| Crystal | Symmetry | Functional | Remark | E$_{mix}$ (ref. LaFe$_{2}$C$_{2}$ and LaMo$_{2}$C$_{2}$, both I4/mmm) [meV/atom] |
|---|---|---|---|---|
| lanthanum iron molybdenum carbide (La$_{2}$FeMo$_{3}$C$_{4}$) | C222 | PBEsol | doubtful: the cell and its end members may not have kept one structure | 45.49 |